{"compound": "Ba2ScBiO6", "space_group": "Fm-3m, #225", "method": "RS-DDH", "calculated minimum direct band gap [eV]": 3.969}